DFT results

Formula	Symmetry	Theory	Result
Rb2HgNp2Se6	C2/m	r2SCAN+rVV10	Hg–Se nearest-neighbor distance 2.58 Å; Np–Se nearest-neighbor distance 2.77 Å; Rb–Se nearest-neighbor distance 3.38 Å
Na2Pd3In	R-3m	DFT-r2SCAN	Pd–In nearest-neighbor distance 2.69 Å; minimum Na–Na interatomic distance 3.10 Å
strontium nickel boride (SrNi$_{4}$B)	P6/mmm	DFT-r2SCAN	Ni–B nearest-neighbor distance 2.02 Å; minimum Ni–Ni interatomic distance 2.50 Å; Sr–Ni nearest-neighbor distance 2.91 Å
La2CuZnSi2	P-6m2	DFT-r2SCAN	Cu–Si nearest-neighbor distance 2.42 Å; Zn–Si nearest-neighbor distance 2.42 Å; La–Cu nearest-neighbor distance 3.20 Å
copper phosphide (Cu$_{7}$P)	Fm$\bar{3}$m	DFT-r2SCAN	minimum Cu–Cu interatomic distance 2.54 Å; Cu–P nearest-neighbor distance 2.54 Å
Ca$_{8}$Mg$_{2}$Rh intermetallic	C2/m	DFT-r2SCAN	Ca–Rh nearest-neighbor distance 2.79 Å; minimum Ca–Ca interatomic distance 3.32 Å; Ca–Mg nearest-neighbor distance 3.39 Å
RuRb$_{2}$Br$_{4}$F$_{2}$	C2/m	r2SCAN+rVV10	Ru–F nearest-neighbor distance 1.89 Å; Ru–Br nearest-neighbor distance 2.51 Å; Rb–F nearest-neighbor distance 2.91 Å
barium actinium protactinium nitride (Ba$_{2}$AcPaN$_{4}$)	P2/m	DFT-r2SCAN	Pa–N nearest-neighbor distance 2.23 Å; Ac–N nearest-neighbor distance 2.66 Å; Ba–N nearest-neighbor distance 2.84 Å
ScHfS3	P21/m	DFT-r2SCAN	Hf–S nearest-neighbor distance 2.52 Å; Sc–S nearest-neighbor distance 2.53 Å
cesium chromium osmium oxide (CsCrOsO$_{6}$)	P312	DFT-r2SCAN	Os–O nearest-neighbor distance 1.86 Å; Cr–O nearest-neighbor distance 1.92 Å; Cs–O nearest-neighbor distance 3.04 Å
calcium manganese phosphide (CaMn$_{4}$P$_{2}$)	Cmmm	DFT-r2SCAN	Mn–P nearest-neighbor distance 2.37 Å; Ca–P nearest-neighbor distance 3.12 Å
MnLiP$_{2}$S$_{6}$	C2/c	r2SCAN+rVV10	P–S nearest-neighbor distance 1.99 Å; Mn–S nearest-neighbor distance 2.39 Å; Li–S nearest-neighbor distance 2.61 Å
Ag2NiPdF6	P-1	r2SCAN+U	Ni–F nearest-neighbor distance 1.95 Å; Pd–F nearest-neighbor distance 1.96 Å; Ag–F nearest-neighbor distance 2.33 Å
Mg$_{2}$In$_{4}$Bi$_{3}$ intermetallic	P$\bar{1}$	r2SCAN+rVV10	Mg–Bi nearest-neighbor distance 3.01 Å; minimum In–In interatomic distance 3.06 Å; In–Bi nearest-neighbor distance 3.11 Å
ScNi8	I4/mmm	DFT-r2SCAN	minimum Ni–Ni interatomic distance 2.42 Å; Sc–Ni nearest-neighbor distance 2.57 Å
Rb2NaRuF6	Fm-3m, cubic	DFT-r2SCAN	Ru–F nearest-neighbor distance 2.00 Å; Na–F nearest-neighbor distance 2.25 Å; Rb–F nearest-neighbor distance 3.01 Å